First-principles data

According to DFT-LDA, MnNiP (P$\bar{6}$2m, no. 189) has an a-axis length of 5.723 Å, a c-axis length of 3.376 Å, a mass per unit volume of 7.523 g/cm³, an average nearest-neighbor distance of 2.211 Å, a distance from manganese to the closest atom in its first coordination shell of 2.288 Å and a first-shell Mn bond distance (max.) of 2.624 Å.
According to GGA-PBEsol, NbO$_5$Ta (Pmn2$_1$, no. 31) (-0.75% isotropic strain within the (010) plane) has an a-axis length of 3.805 Å, a unit-cell edge length b of 3.918 Å, a c-axis length of 12.86 Å, a mass per unit volume of 6.130 g/cm³, an average nearest-neighbor distance of 1.873 Å and a distance from niobium to the closest atom in its first coordination shell of 1.794 Å.
At the GGA-PBEsol level, AlO$_3$Sc (R$\bar{3}$c, no. 167) (at 15 GPa) shows an a-axis length of 5.032 Å, a c-axis length of 12.05 Å, a mass per unit volume of 4.522 g/cm³, an average nearest-neighbor distance of 1.872 Å, a distance from scandium to the closest atom in its first coordination shell of 2.002 Å and a first-shell Sc bond distance (max.) of 2.002 Å. Measurements on AlO3Sc (perovskite, Pnma) at ambient pressure find a density of 4.28 g/cm³.
According to PBE+U, Cu$_2$F$_7$MnNa (C2/c, no. 15) has an a-axis length of 12.56 Å, a unit-cell edge length b of 7.685 Å, a c-axis length of 7.049 Å and a β (conventional cell) of 122.4 °.
At the GGA-PBE level, HfN$_5$V$_4$ (I4/mmm, no. 139) (at 3 GPa) shows an a-axis length of 2.972 Å, a c-axis length of 21.34 Å, a mass per unit volume of 7.965 g/cm³, an average nearest-neighbor distance of 2.021 Å and a mean distance d$_{avg}$ of the 6 nearest atoms from the V site of 2.113 Å.
At the GGA-PBEsol level, AgBi$_2$BrS$_3$ (P2$_1$/m, no. 11) (uniaxial strain ∥ [100]: +2.4%) shows an a-axis length of 7.891 Å, a unit-cell edge length b of 3.962 Å, a c-axis length of 10.75 Å, a mass per unit volume of 7.095 g/cm³, an average nearest-neighbor distance of 2.701 Å and a distance from bismuth to the closest atom in its first coordination shell of 2.594 Å.
According to GGA-PBE, Rb2AgBiCl6 (P4/mmm) (at 8 GPa) has an a-axis length of 5.122 Å, a c-axis length of 10.21 Å, a mass per unit volume of 4.345 g/cm³, an average nearest-neighbor distance of 2.695 Å, a distance from chlorine to the closest atom in its first coordination shell of 2.529 Å and a first-shell Cl bond distance (max.) of 2.561 Å.
According to GGA-PBE, Ir$_2$TiZn (Fm$\bar{3}$m, no. 225) (-2.4% isotropic strain within the (111) plane) has an a-axis length of 6.068 Å, a mass per unit volume of 14.81 g/cm³, an average nearest-neighbor distance of 2.602 Å, a distance from titanium to the closest atom in its first coordination shell of 2.601 Å, a first-shell Ti bond distance (max.) of 2.704 Å and a strain perpendicular to the (111) plane of 1.857 %.
According to rev-vdW-DF2, Sn7ZnO8 (Cm) (-2% uniaxial strain along [100]) has an a-axis length of 5.118 Å, a unit-cell edge length b of 4.529 Å, a c-axis length of 23.44 Å, a mass per unit volume of 6.293 g/cm³, an average nearest-neighbor distance of 2.138 Å and a distance from tin to the closest atom in its first coordination shell of 2.139 Å.
At the GGA-PBE level, In2GaAlAs4 (Pm) shows an a-axis length of 6.934 Å, a unit-cell edge length b of 4.208 Å, a c-axis length of 7.273 Å, a mass per unit volume of 4.898 g/cm³, an average nearest-neighbor distance of 2.537 Å and a β (conventional cell) of 90.01 °.
According to GGA-PBEsol, Br$_2$Cd$_3$Cl$_2$F$_2$ (Fmmm, no. 69) (uniaxial strain ∥ [010]: +2%) has an a-axis length of 8.454 Å, a unit-cell edge length b of 10.78 Å, a c-axis length of 11.20 Å, a mass per unit volume of 3.943 g/cm³, an average nearest-neighbor distance of 2.364 Å and a distance from fluorine to the closest atom in its first coordination shell of 2.114 Å.
At the GGA-PBEsol level, Ba2TiSnO6 (Fm-3m) shows an a-axis length of 8.094 Å, a mass per unit volume of 6.729 g/cm³, an average nearest-neighbor distance of 2.160 Å, a distance from titanium to the closest atom in its first coordination shell of 1.971 Å and a first-shell Ti bond distance (max.) of 1.971 Å.
According to GGA-PBE, ordered Sn$_{0.25}$Si$_{0.75}$O$_2$ (P3m1, no. 156) has an a-axis length of 5.464 Å, a c-axis length of 9.196 Å, a mass per unit volume of 2.312 g/cm³ and an average nearest-neighbor distance of 1.640 Å.
At the PBE+D3(BJ) level, orthorhombic ReMo₃S₈ (Imm2) (P = 3 GPa) shows an a-axis length of 3.106 Å, a unit-cell edge length b of 23.39 Å, a c-axis length of 5.397 Å, a mass per unit volume of 6.187 g/cm³, an average nearest-neighbor distance of 2.384 Å and a distance from rhenium to the closest atom in its first coordination shell of 2.367 Å.
According to GGA-PBE, CoInSm (Pnma, no. 62) has an a-axis length of 7.113 Å, a unit-cell edge length b of 4.141 Å and a c-axis length of 8.504 Å.
According to GGA-PBE, scheelite-type NaO4I (I41/a) (-3% biaxial strain in the (001) plane) has an a-axis length of 5.270 Å, a c-axis length of 12.59 Å, a mass per unit volume of 4.063 g/cm³, an average nearest-neighbor distance of 1.912 Å, a distance from sodium to the closest atom in its first coordination shell of 2.471 Å and a first-shell Na bond distance (max.) of 2.695 Å. Measurements on unstrained NaO4I (scheelite type, I41/a) find a density of 4.174 g/cm³ (single crystal, X-ray density, X-ray diffraction). Measurements on unstrained NaO4I (tetragonal, I41/a) find a = 5.331, c = 11.954 Å.
According to GGA-PBEsol, ordered Mg$_{0.25}$Cd$_{0.5}$Zn$_{0.25}$S (Cm, no. 8) has an a-axis length of 14.84 Å, a unit-cell edge length b of 4.005 Å, a c-axis length of 6.953 Å, a mass per unit volume of 4.027 g/cm³, an average nearest-neighbor distance of 2.406 Å and a β (conventional cell) of 117.9 °.
According to PBE+U, CsMn$_2$O$_3$ (R$\bar{3}$m, no. 166) has an a-axis length of 6.330 Å and a c-axis length of 20.32 Å.
At the DFT-LDA level, ordered PbSe$_{0.5}$Te$_{0.5}$ (R$\bar{3}$m, no. 166) shows an a-axis length of 4.384 Å, a c-axis length of 21.43 Å, a mass per unit volume of 8.670 g/cm³ and an average nearest-neighbor distance of 3.065 Å.
At the GGA-PBEsol level, α-LiAlO2 (R-3m) (+2.4% biaxial strain in the (0001) plane) shows an a-axis length of 2.870 Å, a c-axis length of 14.10 Å, a mass per unit volume of 3.263 g/cm³, an average nearest-neighbor distance of 1.988 Å, a distance from oxygen to the closest atom in its first coordination shell of 1.940 Å and a first-shell O bond distance (max.) of 2.132 Å. In the lab, unstrained LiAlO2 (α, NaHF2 type, R-3m) shows a = 2.801, c = 14.214 Å. In the lab, unstrained LiAlO2 (α, R-3m) shows a density of 3.4 g/cm³ (theoretical density).
According to GGA-PBEsol, PtNiAl2 (Pmn21) (-2% biaxial strain in the (100) plane) has an a-axis length of 4.191 Å, a unit-cell edge length b of 5.030 Å, a c-axis length of 5.042 Å, a mass per unit volume of 9.616 g/cm³, an average nearest-neighbor distance of 2.461 Å and a distance from platinum to the closest atom in its first coordination shell of 2.490 Å.
According to GGA-PBE, NTc (P6$_3$/mmc, no. 194) (+1.2% isotropic strain within the (0001) plane) has an a-axis length of 2.840 Å, a c-axis length of 5.596 Å, a mass per unit volume of 9.507 g/cm³, an average nearest-neighbor distance of 2.156 Å, a distance from technetium to the closest atom in its first coordination shell of 2.156 Å and a first-shell Tc bond distance (max.) of 2.156 Å.
According to GGA-PBEsol, LiHfZr2 (Pmm2) (at 3 GPa) has an a-axis length of 2.991 Å, a unit-cell edge length b of 4.970 Å, a c-axis length of 5.404 Å, a mass per unit volume of 7.605 g/cm³, an average nearest-neighbor distance of 2.991 Å and a distance from hafnium to the closest atom in its first coordination shell of 2.991 Å.
According to GGA-PBE, NaLiTaNbO6 (C2) (+1% biaxial strain in the (100) plane) has an a-axis length of 5.157 Å, a unit-cell edge length b of 9.841 Å, a c-axis length of 5.427 Å, a mass per unit volume of 4.888 g/cm³, an average nearest-neighbor distance of 2.006 Å and a distance from sodium to the closest atom in its first coordination shell of 2.345 Å.